Simulation summary

When polar Pca2₁ Hf0.5Zr0.5O2 containing Sr on 6.25% of cation sites together with compensating O-site vacancies on 3.12% of O sites ((111)-oriented film at +2% biaxial strain, single Hf15Zr15Sr2O62 special quasirandom structure) is calculated with r2SCAN+rVV10, the mean bond length of O is 2.142 Å.
We ran r2SCAN+rVV10 on polar orthorhombic (Pca21) HfO2 with Tm on 12.5% of the cation sites and compensating vacancies on 3.12% of the O sites (stress-free, one quasi-random Hf28Tm4O62 cell) and found that its mean bond length of O is 2.136 Å.
When wurtzite ZnO with Ca on 25% of the cation sites ((0001) film at -3% biaxial strain, one quasi-random Zn36Ca12O48 cell) is calculated with r2SCAN+rVV10, the mean bond length of O is 1.995 Å.